Simulation summary

* Pb₂InI₅ (lead indium iodide) in I4/mcm, #140: r²SCAN+rVV10 upper limit of the phonon spectrum 123 cm^-1, ωLO,max at Γ 120 cm^-1, average phonon frequency ⟨ω⟩ 58 cm^-1, θD (from mean phonon frequency) 111 K, max. phononic bandgap width 0 cm^-1, vibrational energy at 0 K 10.8 meV atom⁻¹
* ZnS (zinc sulfide) in P3m1, #156, for T = 300 K: DFT-r2SCAN phonon frequency at which cumulative κ_lat reaches 50% of the total 52 cm^-1, phonon frequency at which cumulative κ_lat reaches 90% of the total 103 cm^-1
* BiSbS3 in Pnma: r²SCAN and r²SCAN+rVV10 ε∞ 10.4, lattice contribution to the static dielectric constant 37.3, n 3.23, n_max − n_min 0.677, sub-bandgap reflectance 0.278, electronic polarizability αe 24.1 Å³ per formula unit
* YP₅ (yttrium phosphide) in P2₁/m, #11: DFT-r2SCAN upper limit of the phonon spectrum 506 cm^-1, average phonon frequency ⟨ω⟩ 276 cm^-1, θD (from mean phonon frequency) 529 K, max. phononic bandgap width 82 cm^-1, vibrational energy at 0 K 51.3 meV atom⁻¹, constant-volume specific heat capacity at 298 K 0.519 J/g·K
* V3As2O9 in P4bm, at 600 K: r²SCAN+U+rVV10 frequency ω at which the normalized cumulative κL of 100 nm grains reaches 50% 72 cm^-1, frequency ω at which the normalized cumulative κL of 100 nm grains reaches 90% 374 cm^-1
* MgZnSnF₆ (magnesium zinc tin fluoride) in P312, #149, hole transport: r²SCAN + spin-orbit coupling maximum S²σ/τ at 300 K 8.8 ×10¹⁰ W/(m K² s), maximum S²σ/τ at 600 K 25 ×10¹⁰ W/(m K² s), maximum S²σ/τ at 900 K 38 ×10¹⁰ W/(m K² s)
* Ag₂ZnSiO₄ in I-4, #82: DFT-r2SCAN shortest Si–O bond length 1.64 angstrom, shortest Zn–O bond length 1.95 angstrom, shortest Ag–O bond length 2.36 angstrom
* Ti₂PbC MAX phase: DFT-r2SCAN average frequency weighted by the Ti partial VDOS 252 cm^-1, average frequency weighted by the Pb partial VDOS 94 cm^-1, average frequency weighted by the C partial VDOS 547 cm^-1
* BaYAgSeS₂ in Cmcm, #63: r²SCAN+rVV10 and r²SCAN average longitudinal optical (LO) phonon energy 26 meV
* Cd2Sn2AsP3 in C2: r²SCAN + spin-orbit coupling (remark: The undoped crystal's own electrons and holes change the coefficient by 10 μV/K or more up to 10¹⁸ per cm³ at 900 K, and the second set's often at heavier doping and lower temperature too. Those values hang on the gap, and on giving electrons and holes the same relaxation time. r2SCAN usually makes a gap too narrow. HSE06 gives these bands a gap of 0.99 eV) conductivity-to-relaxation-time ratio (undoped, most conductive direction, 600 K) 0.0084 ×10¹⁸ per Ω m s, conductivity-to-relaxation-time ratio (undoped, most conductive direction, 900 K) 0.12 ×10¹⁸ per Ω m s, electrical conductivity divided by relaxation time (undoped, second-best conducting axis, 600 K) 0.0077 ×10¹⁸ per Ω m s, electrical conductivity divided by relaxation time (undoped, second-best conducting axis, 900 K) 0.11 ×10¹⁸ per Ω m s, undoped electrical conductivity over relaxation time along the third principal axis at 600 K 0.0073 ×10¹⁸ per Ω m s, undoped electrical conductivity over relaxation time along the third principal axis at 900 K 0.10 ×10¹⁸ per Ω m s
* HfZr3O8 in P1: DFT-r2SCAN (remark: signs depend on the cell's orientation) piezoelectric coefficient e31 -0.03 C m⁻², piezoelectric coefficient e32 -0.07 C m⁻², piezoelectric coefficient e33 -0.04 C m⁻², piezoelectric coefficient e34 0.30 C m⁻², piezoelectric coefficient e35 0.01 C m⁻², piezoelectric coefficient e36 0.02 C m⁻²
* CsCeCuS₃ (cesium cerium copper sulfide) in Cmcm, #63, for T = 300 K: r²SCAN+rVV10 κ-weighted median phonon group velocity for transport along the least conductive direction 1.3 km/s, median τ of heat-carrying phonons along the direction of lowest κ 16 ps
* MgCoGe (magnesium cobalt germanide) in P4/nmm, #129: DFT-r2SCAN upper limit of the phonon spectrum 299 cm^-1, average phonon frequency ⟨ω⟩ 207 cm^-1, θD (from mean phonon frequency) 397 K, max. phononic bandgap width 0 cm^-1, vibrational energy at 0 K 38.5 meV atom⁻¹, constant-volume specific heat capacity at 298 K 0.439 J/g·K
* HgCdOSe in Pca2₁, #29: r²SCAN + spin-orbit coupling (remark: The undoped crystal's own electrons and holes change the coefficient by 10 μV/K or more up to 10²⁰ per cm³ at 300 K, up to 10²¹ at 600 K and up to 10²¹ at 900 K, and the second set's often at heavier doping and lower temperature too. Those values, of which some even have their sign reversed, hang on the overlap, and on giving electrons and holes the same relaxation time. r2SCAN can close a real gap. HSE06 gives these bands a gap of 0.16 eV) undoped Seebeck coefficient at 300 K in the density-of-states scattering model -37 uV/K, undoped Seebeck coefficient at 600 K in the density-of-states scattering model -31 uV/K, undoped Seebeck coefficient at 900 K in the density-of-states scattering model -29 uV/K
* In₂GaAs₃ (indium gallium arsenide) in I-4m2, #119, for T = 300 K: r²SCAN+rVV10 κL 16 W m⁻¹ K⁻¹, lattice thermal conductivity κ_pure of isotopically pure material 16 W m⁻¹ K⁻¹, lattice thermal conductivity at a grain size of 100 nm 6.2 W m⁻¹ K⁻¹, thermal diffusivity due to phonons 11 mm²/s, volumetric heat capacity at constant volume 1.50 MJ/(m³ K), Cv-weighted anharmonic phonon linewidth as % of frequency 0.87
* Zn₂FeCr₃O₈ (zinc iron chromium oxide) in R-3m, #166: r²SCAN+U upper limit of the phonon spectrum 698 cm^-1, average phonon frequency ⟨ω⟩ 389 cm^-1, θD (from mean phonon frequency) 747 K, max. phononic bandgap width 0 cm^-1, vibrational energy at 0 K 72.4 meV atom⁻¹, constant-volume specific heat capacity at 298 K 0.546 J/g·K